First-principles data

B at the Σ13 (31-40) symmetric tilt grain boundary about [0001] in hcp Ru (one solute per 0.83 nm² of GB, occupying the Ru site that is most compressed) was studied in r2SCAN (remark: this method missed its lab check), where its energy of the segregated solute minus that of the solute on an interstitial site in bulk Ru equals -0.41 eV.

O impurity at the Ru(0001)/Ti(0001) CSL interface (1 solute per 1.01 nm², 16:13 surface unit cell match, twist angle 13.9°, Ti strain 2.2% and 2.2%) was studied in PBEsol (remark: not checked against measurements; an idealized interface, with no sites tried inside the Ti; a lower structure may exist), where its segregation energy from interstitial solution in bulk ruthenium to the energetically most favourable site (negative if bound) equals -6.01 eV.

N at the coincidence interface of Ru(0001) with N-terminated TiN(111) (solute at the most stable interstitial site, one per 1.01 nm², 16:13 coincidence cell, 13.9° rotation, TiN strained by 0.3% and 0.3%) was studied in r2SCAN (remark: not checked against measurements; an idealized interface, with no sites tried inside the TiN), where its energy of the segregated solute minus that of the solute on an interstitial site in bulk Ru equals -0.33 eV.

Within RPBE, N at the coincidence interface of Ru(0001) with N-terminated wurtzite AlN(000-1) (area per solute 0.76 nm², supercell with 4:3 surface cells, rotation angle 30°, in-plane strains in AlN of 0.5% and 0.5%) (remark: not checked against measurements; an idealized interface, with no sites tried inside the AlN) is found to have a segregation energy from interstitial solution in bulk ruthenium to the energetically most favourable site (negative if bound) of -0.62 eV.

Within r2SCAN, carbon at the coincidence interface joining Ru(0001) to bcc Ta(110) (1 solute per 0.76 nm², 6:5 surface unit cell match, twist angle 19.5°, Ta strain 0.2% and -1.8%) (remark: not checked against measurements; an idealized interface, with no sites tried inside the Ta) is found to have a segregation energy from interstitial solution in bulk ruthenium to the energetically most favourable site (negative if bound) of -1.82 eV.

H at the coincidence interface between Ru(0001) and bilayer graphene (one solute per 0.82 nm² of interface, 13:16 surface-cell match, rotation angle 13.9°, graphene under -1% and -1% in-plane strain) was studied in rev-vdW-DF2 (remark: not checked against measurements; an idealized interface, with no sites tried inside the graphene), where its segregation energy from interstitial solution in bulk ruthenium to the energetically most favourable site (negative if bound) equals -0.50 eV.